We ran r2SCAN on tetragonal Ta₄Ru₅Sn (P4/mmm, No. 123) and found that its states at the Fermi level per eV per atom of its element (Ta 5d) is 0.99, its states at the Fermi level per eV per atom of its element (Ru 4d) is 0.65, its states at the Fermi level per eV per atom of its element (Sn 5s) is 0.086 and its states at the Fermi level per eV per atom of its element (Sn 5p) is 0.16. When cubic YScPdAu (F-43m, No. 216) is calculated with r2SCAN, the states at the Fermi level per eV per atom of its element (Y 4d) is 0.71, the states at the Fermi level per eV per atom of its element (Sc 3d) is 0.88, the states at the Fermi level per eV per atom of its element (Pd 4d) is 0.22 and the states at the Fermi level per eV per atom of its element (Au 5d) is 0.11. When monoclinic La₃Pd₂Sb₄ (C2/m, No. 12) is calculated with r²SCAN+rVV10, the states at the Fermi level per eV per atom of its element (La 5d) is 0.30, the states at the Fermi level per eV per atom of its element (La 4f) is 0.078, the states at the Fermi level per eV per atom of its element (Pd 4d) is 0.18, the states at the Fermi level per eV per atom of its element (Sb 5s) is 0.015 and the states at the Fermi level per eV per atom of its element (Sb 5p) is 0.30. We ran r²SCAN+rVV10 on Ba5Te4I (Immm) and found that its states at the Fermi level per eV per atom of its element (Ba 5d) is 0.51, its states at the Fermi level per eV per atom of its element (Te 5s) is 0.001, its states at the Fermi level per eV per atom of its element (Te 5p) is 0.032 and its states at the Fermi level per eV per atom of its element (I 5p) is 0.018. We ran r2SCAN on monoclinic MgAuGa₃ (P2₁/m, No. 11) and found that its states at the Fermi level per eV per atom of its element (Au 5d) is 0.052, its states at the Fermi level per eV per atom of its element (Ga 4s) is 0.089 and its states at the Fermi level per eV per atom of its element (Ga 4p) is 0.24. When orthorhombic MgCu₂Zn₆ (Immm, No. 71) is calculated with r2SCAN, the states at the Fermi level per eV per atom of its element (Cu 3d) is 0.072 and the states at the Fermi level per eV per atom of its element (Zn 3d) is 0.005. We ran r2SCAN on hexagonal TaCo (P6₃/mmc, No. 194) and found that its states at the Fermi level per eV per atom of its element (Ta 5d) is 0.68 and its states at the Fermi level per eV per atom of its element (Co 3d) is 0.78. When tetragonal ordered Hf₁.₅Zr₀.₅Mn (P4/mmm, No. 123) is calculated with r2SCAN, the states at the Fermi level per eV per atom of its element (Hf 5d) is 0.80, the states at the Fermi level per eV per atom of its element (Zr 4d) is 0.71 and the states at the Fermi level per eV per atom of its element (Mn 3d) is 0.47. We ran r2SCAN on Sc4In3Si (Pmm2) and found that its states at the Fermi level per eV per atom of its element (Sc 3d) is 1.22, its states at the Fermi level per eV per atom of its element (In 5s) is 0.015, its states at the Fermi level per eV per atom of its element (In 5p) is 0.38 and its states at the Fermi level per eV per atom of its element (Si 3p) is 0.18. When tetragonal Ni₉Ga₂Al (P4/mmm, No. 123) is calculated with r2SCAN, the states at the Fermi level per eV per atom of its element (Ni 3d) is 0.55, the states at the Fermi level per eV per atom of its element (Ga 4s) is 0.11, the states at the Fermi level per eV per atom of its element (Ga 4p) is 0.14 and the states at the Fermi level per eV per atom of its element (Al 3p) is 0.13. We ran r²SCAN+rVV10 on Ti2SbSe2 (R-3m) and found that its states at the Fermi level per eV per atom of its element (Ti 3d) is 1.92, its states at the Fermi level per eV per atom of its element (Sb 5s) is 0.011, its states at the Fermi level per eV per atom of its element (Sb 5p) is 0.18 and its states at the Fermi level per eV per atom of its element (Se 4p) is 0.14. We ran r2SCAN on monoclinic CaAu₈Zn₂ (C2/m, No. 12) and found that its states at the Fermi level per eV per atom of its element (Ca 3d) is 0.24, its states at the Fermi level per eV per atom of its element (Au 5d) is 0.047 and its states at the Fermi level per eV per atom of its element (Zn 3d) is 0.004. We ran r2SCAN on orthorhombic ZrPd₆Pt₅ (Immm, No. 71) and found that its states at the Fermi level per eV per atom of its element (Zr 4d) is 0.25, its states at the Fermi level per eV per atom of its element (Pd 4d) is 0.90 and its states at the Fermi level per eV per atom of its element (Pt 5d) is 1.24. We ran r²SCAN+rVV10 on orthorhombic CsYbCoS₃ (Cmcm, No. 63) and found that its states at the Fermi level per eV per atom of its element (Yb 5d) is 0.023, its states at the Fermi level per eV per atom of its element (Yb 4f) is 1.97, its states at the Fermi level per eV per atom of its element (Co 3d) is 0.39 and its states at the Fermi level per eV per atom of its element (S 3p) is 0.21. When tetragonal Ca₂NiIrN₂ (P4₂/mnm, No. 136) is calculated with r2SCAN, the states at the Fermi level per eV per atom of its element (Ca 3d) is 0.19, the states at the Fermi level per eV per atom of its element (Ni 3d) is 0.32, the states at the Fermi level per eV per atom of its element (Ir 5d) is 0.82 and the states at the Fermi level per eV per atom of its element (N 2p) is 0.29. When orthorhombic SrNiPu₂N₄ (Cmcm, No. 63) is calculated with r2SCAN, the states at the Fermi level per eV per atom of its element (Sr 4d) is 0.076, the states at the Fermi level per eV per atom of its element (Ni 3d) is 0.55, the states at the Fermi level per eV per atom of its element (Pu 6d) is 0.094, the states at the Fermi level per eV per atom of its element (Pu 5f) is 0.85 and the states at the Fermi level per eV per atom of its element (N 2p) is 0.080.